First-principles data

| Formula | Space group | System | Theory | Remark | Result |
|---|---|---|---|---|---|
| Sc8HfB12N2F | P-3m1 | - | DFT-r2SCAN | - | heat of formation -1.27 eV/atom |
| BaSnGe | P3m1 | - | DFT-r2SCAN | - | heat of formation -0.65 eV/atom |
| Cs2Sn2WN4(0001) slab | R-3 | - | r2SCAN+rVV10 | - | surface energy 0.11 J/m2 |
| CuZn2AlSe4(102) slab | I-42m | slab: large | the study of adsorption in HSE06+D4 (starting from r2SCAN's structures) | - | HSE06-D4 adsorption energy of CO -0.68 eV |
| LiY9W4O24(010) slab | P-1 | - | DFT-r2SCAN | perhaps lowered by a distortion | surface energy 1.26 J/m2 |
| HfAl4C4 | P-3m1 | - | DFT-r2SCAN | - | theoretical band gap 0.00 eV |
| CsSnBr3 | Pnma | - | r2SCAN+rVV10 | - | theoretical minimum vertical gap between the valence and conduction bands 2.95 eV |
| chalcopyrite CdGeAs2 | - | neutral missing cadmium atom, Cd-rich | DFT-r2SCAN | - | E_f 1.86 eV |
| Ta2Pd3Te5 | Pnma | - | r2SCAN+rVV10 | - | heat of formation -0.45 eV/atom |
| CaMgAl2Te2S3 | P3m1 | - | r2SCAN+rVV10 | - | net magnetic moment μ 0.00 Bohr magnetons per atom |
| Sc5Zr5N4(10-12) slab | P-3m1 | - | DFT-PBEsol | - | E_vac − E_F 3.37 eV |
| LiNi4CoO6 | C2/m | - | r2SCAN+rVV10 | - | largest site-resolved magnetic moment 1.58 Bohr magnetons; volume magnetization μ_0M 0.00 T; lowest energy among non-FM spin configurations, referenced to FM -122 meV per magnetic atom |
| Y17Zr2N21 | P4/mmm | - | DFT-r2SCAN | - | weighted surface energy of the Wulff shape 0.56 J/m2; Wulff area ratio A_{hkl}/A_total for the dominant form 65 %; ECS flatness 3.8; elongation of the equilibrium crystal habit 1; Wadell sphericity of the Wulff polyhedron 0.66; nanoparticle formation energy (size 5 nm) -1.737 eV/atom |
| Ho3Pt2(3-1-21) slab | R-3 | - | DFT-r2SCAN | - | surface energy 1.13 J/m2 |
| BiMg7AlTe7 | R3m | - | r2SCAN+rVV10 | - | heat of formation -0.84 eV/atom |
| Li3BiO4 | P4_2/mnm | - | DFT-HSE06 | - | theoretical minimum vertical gap between the valence and conduction bands 3.02 eV |
| MgZnSnIrSbO8 | P21 | - | DFT-r2SCAN | - | shear modulus μ 43 GPa; modulus of elasticity 115 GPa |
| Rb2LiAlAs2 | Ibam | - | r2SCAN+rVV10 | - | heat of formation -0.78 eV/atom |
| ScMg17Ge9 | I-4m2 | - | DFT-r2SCAN | - | shear modulus μ 40 GPa; modulus of elasticity 96 GPa |
| KGaSe2 | I4/mcm | (110) surface | DFT-r2SCAN | - | VBM depth below vacuum 3.47 eV |
| CsNaLu2Te4 | P63/mmc | (0001) surface | HSE06, as a correction to r2SCAN+rVV10 | about 1.8 eV more on a face of like energy | HSE06 ionization potential 1.48 eV; E_vac − E_CBM (HSE06, most stable face) -0.43 eV |
| rock-salt MgS | Fm-3m | - | DD-RSH-CAM | - | theoretical band gap 4.48 eV |
| Cu2BeTiTe4 | P-42m | - | QSGW with the vertex | - | E_g (QSGW with vertex corrections) 1.65 eV; minimum direct band gap from QSGW with vertex corrections 1.79 eV |
| BaO(116) slab | I4_1md | - | DFT-r2SCAN | - | surface energy 0.61 J/m2 |
| MgCdS2(120) slab | Pna2_1 | - | r2SCAN+rVV10 | - | surface energy 0.63 J/m2 |
| NaCaPt6Cu2B2 | P6/mmm | - | DFT-r2SCAN | - | heat of formation -0.56 eV/atom |
| Mg4ZrN4 | P-1 | - | derived from a search for surface states (r2SCAN) | - | surface-to-bulk band gap ratio (semilocal DFT) 86 % |
| HfGe53(110) slab | F-43m | - | DFT-r2SCAN | - | E_vac − E_F 4.88 eV |
| SnNb2O6 | R3 | - | DFT-r2SCAN | - | density 4.38 g/cm³; formation energy ΔE_cp relative to the most competing phases 111 meV per atom; cohesive energy E_c 6.16 eV/atom |
| PdPtAl4 | P4/mmm | - | DFT-r2SCAN | - | shear modulus μ 40 GPa; modulus of elasticity 109 GPa |
| Mg2Fe3RhO8 | R-3m | - | r2SCAN+U | - | OER overpotential 0.63 V; Gibbs free energy change for converting adsorbed OH to adsorbed O 1.21 eV; OH adsorption free energy 0.36 eV |
| RuSO4 | Cmcm | - | DFT-r2SCAN | - | net magnetic moment μ 0.00 Bohr magnetons per atom |